DFT results

InAlGa2As2P2 (Pm, #6) by r2SCAN0 -> calculated band gap 2.61 eV
manganese aluminum, (100)-cut slab, approximately 8 Å thick, indexed in the ordered unit cell, with Ga on the outermost Al sites by HSE -> magnetic moment per atom 1.80 Bohr magnetons per atom
Pd8TaIn7 (Fd-3m), far pair by r²SCAN (remark: doubtful) -> pair interaction energy (negative = attractive) 0.469 eV
Cu2InGaTe4 (I-42m, #121), Al_In, 1/4 substitution by PET-OMAD-S+D3(BJ) (machine-learned potential) -> ΔE_sub -0.19 eV
SnGe2Te3 (Cm, #8) by DD-RSH-CAM -> calculated largest spacing between adjacent energy levels near the Fermi level 0.478 eV, calculated energy of the lowest unoccupied state relative to the highest occupied state 0.478 eV
Ca2YAu2AgIn3 (Cm, #8) by r2SCAN+SOC -> density of states within about 0.4 eV of the Fermi energy 0.457 states/eV per atom
TiNb2Ru3 (P4/mmm) by LDA (remark: doubtful: it includes the strain energy of another functional's geometry) -> formation energy -0.33 eV atom⁻¹
AsP (P3m1, #156), neutral O_i, supercell of 36 atoms, under arsenic-rich conditions by rVV10 -> E_form -0.43 eV
MgCd3Se2Te2 (Cmm2, #35), Cl_Te, 1/8 substitution by r²SCAN -> unit cell dimension a 8.871 angstrom, cell parameter along the b axis 8.934 angstrom, length of lattice vector c 6.339 angstrom, ⟨d⟩ from the doped site to its 4 NNs 2.822 angstrom, volumetric strain based on volume per atom 0.012 %
ordered InSe0.875S0.125 (P3m1, #156), neutral F_i, 48-atom supercell by HSE06+D3(BJ) -> calculated largest spacing between adjacent energy levels near the Fermi level 0.821 eV, calculated energy of the lowest unoccupied state relative to the highest occupied state 0.000 eV
SrYAgSSe2 (Cmcm), (110) surface, 11.8 Å film by GGA-PBEsol -> calculated smallest valence-to-conduction band gap at the same k-point 1.694 eV
Hf2WTiO8 (C2, #5) by r²SCAN -> density of states within about 0.4 eV of the Fermi energy 0.290 states/eV per atom, spin polarisation in the vicinity of the Fermi level 83.93 %, largest single-site spin moment (m_max) 0.884 μB
Ga2S2Te (I4_1md, #109), Sb_Te, 1/8 substitution by LDA -> M_tot per cell 1 μB, largest single-site spin moment (m_max) 0.839 μB
CoPt8 (I4/mmm, #139), (100) face, 4.1 Å slab by vdW-DF2 -> electron work function 5.61 eV
Ba2Au2SnAs (P-6m2, #187) by GGA-PBEsol (remark: without LO-TO splitting) -> ω_max(Γ) 170 cm^-1
CoTeI (Pmmn, #59), neutral I_Te, pure-element reservoirs, 24-atom supercell by LDA (remark: doubtful: it includes the strain energy of another functional's geometry) -> E_form -0.45 eV
BaZn2AlSn (I4mm, #107) by HSE -> density of states within about 0.4 eV of the Fermi energy 0.283 states/eV per atom
In7GaSe8 (R3m) by HISS -> calculated band gap 1.57 eV
Cd3SSeTe (P63mc) by HSE -> unit cell dimension a 4.383 angstrom, length of lattice vector c 21.49 angstrom, theoretical density 5.348 g cm⁻³, mean nearest-neighbor separation 2.635 angstrom, min. internuclear distance 2.552 angstrom
Mg2Pt5Sb (Pbam, #55), neutral He_i, 32-atom supercell by LDA -> density of states within about 0.4 eV of the Fermi energy 0.353 states/eV per atom
V2MnRu3 (P4/mmm) by GGA-PBEsol (remark: not the ground state) -> formation energy -0.16 eV atom⁻¹
Sc5GeS5 (C2/m, #12), N_S (site 2 of 3), 1/20 substitution by GGA-PBEsol -> density of states within about 0.4 eV of the Fermi energy 0.193 states/eV per atom
Pb2CdSe3 (P-3m1, #164), neutral Cd_i, pure-element reservoirs, 24-atom supercell by GGA-PBEsol -> E_form 2.00 eV
MnCoGe (Pnma), (001) surface, 7.0 Å film by GGA-PBEsol -> magnetic moment per atom 1.27 Bohr magnetons per atom
Ga3B2P3Sb2 (R3m), (11-20) surface, 3.8 Å film by r²SCAN -> mean nearest-neighbor separation 2.146 angstrom, film thickness measured between the outermost atomic centers 3.267 angstrom, min. internuclear distance 1.856 angstrom
CsAuTe (Pmma, #51), (001) face, 7.3 Å slab by PBEsol+D3(BJ) -> calculated smallest valence-to-conduction band gap at the same k-point 1.348 eV
Sn4Hg2Se2STe3 (Pm, #6) by PET-MAD-S 1.6 (machine-learned potential) -> atomic volume 31.0 Å³ per atom
Sn3CuO4 (Amm2, #38) by HSE -> calculated band gap 0.00 eV
NiAg2Al3 (P-6m2, #187), neutral Al_i, 24-atom supercell by r²SCAN -> maximum displacement of a host atom from its unrelaxed position 1.671 angstrom
BiGaO3 (P2_1/c, #14), (001) face, 11.3 Å slab by HSE -> electron affinity (EA) 2.22 eV
MgYPd5P2 (P4/mmm, #123), Co_Pd (14-fold site), 1/20 substitution by r²SCAN -> unit cell dimension a 4.080 angstrom, length of lattice vector c 8.508 angstrom, ⟨d⟩ from the doped site to its 14 NNs 2.868 angstrom, volumetric strain based on volume per atom -0.331 %
Fe2Al3Si (Fd-3m, #227), Ga_Si, 1/4 substitution by HSE -> ΔE_sub 1.17 eV